Simulation summary

When a layer of atomic F on the Al-terminated γ-TiAl(110) surface (indices of the four-atom cell, 4.4 F atoms/nm²) is calculated with r2SCAN+rVV10 on rescaled rev-vdW-DF2 geometries (remark: the same calculation in rev-vdW-DF2 missed its lab check on pure metals; the slab may have a lower magnetic state), the mean adsorption energy per F atom (F taken from gaseous HF minus ½ H2, negative if exothermic) is -1.80 eV.
When Mn-for-Ir substitution at the CSL interface of IrAl(110) and WC-type TaN(0001) (Ta-terminated) (A = 1.14 nm² per solute, coincidence lattice of 9:16 surface meshes, azimuthal rotation 5.9°, TaN strained by -0.4% and -4.2%) is calculated with r²SCAN (remark: not checked against measurements; an idealized interface, with no sites tried inside the TaN; the host has moments that may be an artifact; the conductor would break within itself first), the free-surface segregation energy from a substitutional site in bulk IrAl (negative if bound) (solute on the TaN fracture surface) is 0.66 eV.